ordered Si0.125Ge0.875 in P-43m, No. 215
functional: DFT (r2SCAN)
shear modulus (VRH average): 56.68 GPa
modulus of elasticity (Hill average): 135.9 GPa
mixing energy relative to Si and Ge in the Fd-3m structure: 7.329 meV/atom
Voigt-Reuss-Hill Poisson ratio ν_VRH: 0.199
H_V (empirical estimate): 8.559 GPa
polycrystalline longitudinal elastic wave velocity v_l: 5.523 km/s

Mg2SiGeO6 in R3, No. 146
functional: DFT (LDA)
shear modulus (VRH average): 119.8 GPa
modulus of elasticity (Hill average): 300.5 GPa
highest phonon frequency at q = 0 for the cell used in the calculation: 748.0 cm-1
mixing energy relative to MgSiO3 and MgGeO3 in the R-3 structure: 5.419 meV/atom
Voigt-Reuss-Hill Poisson ratio ν_VRH: 0.254
polycrystalline longitudinal elastic wave velocity v_l: 8.988 km/s

Hg2ZnTe3 in Imm2, No. 44
functional: DFT (r2SCAN)
shear modulus (VRH average): 16.58 GPa
modulus of elasticity (Hill average): 44.06 GPa
Voigt-Reuss-Hill Poisson ratio ν_VRH: 0.329
polycrystalline longitudinal elastic wave velocity v_l: 3.019 km/s
polycrystalline transverse sound velocity: 1.525 km/s
θ_D from elastic constants: 158.8 K

ordered InAs0.25P0.75 in P-43m, No. 215
functional: r2SCAN+rVV10
shear modulus (VRH average): 32.61 GPa
modulus of elasticity (Hill average): 84.27 GPa
elastic constant C11: 95.31 GPa
elastic constant C12: 53.56 GPa
elastic constant C44: 43.99 GPa
Voigt-Reuss-Hill Poisson ratio ν_VRH: 0.292

Ti2NbTa2C5 in C2/m, No. 12
functional: PET-OMat-S (machine-learned potential)
shear modulus (VRH average): 178.8 GPa
modulus of elasticity (Hill average): 442.0 GPa

Ga2AlInO6 in R3, No. 146
functional: DFT (PBE)
shear modulus (VRH average): 85.82 GPa
modulus of elasticity (Hill average): 223.0 GPa
highest phonon frequency at q = 0 for the cell used in the calculation: 644.7 cm-1
mixing energy relative to GaAlO3 and GaInO3 in the R-3 structure: 28.96 meV/atom
Voigt-Reuss-Hill Poisson ratio ν_VRH: 0.299
polycrystalline longitudinal elastic wave velocity v_l: 7.061 km/s

MgCdSn2O6 in R3, No. 146
functional: DFT (PBEsol)
shear modulus (VRH average): 61.07 GPa
modulus of elasticity (Hill average): 160.6 GPa
elastic constant C11: 276.9 GPa
elastic constant C12: 133.3 GPa

HfMoP2 in Imm2, No. 44
functional: PET-OMat-S (machine-learned potential)
shear modulus (VRH average): 86.99 GPa
modulus of elasticity (Hill average): 222.9 GPa

MoTa2VO8 in Cm, No. 8
functional: SevenNet-0 (machine-learned potential)
shear modulus (VRH average): 36.50 GPa
modulus of elasticity (Hill average): 100.6 GPa
highest phonon frequency at q = 0 for the cell used in the calculation: 743.5 cm-1
Voigt-Reuss-Hill Poisson ratio ν_VRH: 0.378
polycrystalline longitudinal elastic wave velocity v_l: 5.421 km/s
polycrystalline transverse sound velocity: 2.400 km/s

3C-SiC in F-43m, No. 216
functional: MEAM (force field)
shear modulus (VRH average): 131.1 GPa
modulus of elasticity (Hill average): 330.6 GPa
mixing energy relative to Si and C in the Fd-3m structure: -375.3 meV/atom
Voigt-Reuss-Hill Poisson ratio ν_VRH: 0.261
polycrystalline longitudinal elastic wave velocity v_l: 11.23 km/s
polycrystalline transverse sound velocity: 6.387 km/s
experimental value: shear modulus 168 GPa (β, ZnS type), Young's modulus 400 GPa (β, ceramic), Poisson's ratio 0.17 (β), longitudinal speed of sound 11.2 km/s (cubic); SiC (phase not stated): transverse speed of sound 7.43 km/s (ultrasonic)

Ti8AlVC3N3 in P3m1, No. 156
functional: PET-OMAD-S (machine-learned potential)
shear modulus (VRH average): 90.85 GPa
modulus of elasticity (Hill average): 233.8 GPa
elastic constant C11: 339.8 GPa
elastic constant C12: 123.9 GPa
elastic constant C13: 101.8 GPa
elastic constant C33: 314.4 GPa

Fe2Pt3Ni3 in Pmm2
functional: EAM (force field)
shear modulus (VRH average): 49.24 GPa
modulus of elasticity (Hill average): 135.9 GPa
Voigt-Reuss-Hill Poisson ratio ν_VRH: 0.380

B4As3N in P-43m, No. 215
functional: GFN1-xTB (tight binding)
shear modulus (VRH average): 148.8 GPa
modulus of elasticity (Hill average): 351.4 GPa
mixing energy relative to BAs and BN in the F-43m structure: 403.0 meV/atom
Voigt-Reuss-Hill Poisson ratio ν_VRH: 0.181
H_V (empirical estimate): 22.46 GPa
polycrystalline longitudinal elastic wave velocity v_l: 8.575 km/s

SnPbSi4Ge6 in Cm
functional: PET-OMat-S (machine-learned potential)
shear modulus (VRH average): 37.42 GPa
modulus of elasticity (Hill average): 92.52 GPa
highest phonon frequency at q = 0 for the cell used in the calculation: 379.5 cm-1
mixing energy relative to SnSi2Ge3 and PbSi2Ge3 in the Imm2 structure: 1.270 meV/atom

ordered Sn0.2Si0.8C in R3m, No. 160
functional: MACE-MPA-0 (machine-learned potential)
shear modulus (VRH average): 124.9 GPa
modulus of elasticity (Hill average): 307.2 GPa
elastic constant C11: 374.8 GPa
elastic constant C12: 108.6 GPa
elastic constant C13: 78.30 GPa
elastic constant C33: 428.7 GPa

CdZn3S2Te2 in Cmm2
functional: PET-OMAD-S (machine-learned potential)
shear modulus (VRH average): 22.79 GPa
modulus of elasticity (Hill average): 60.28 GPa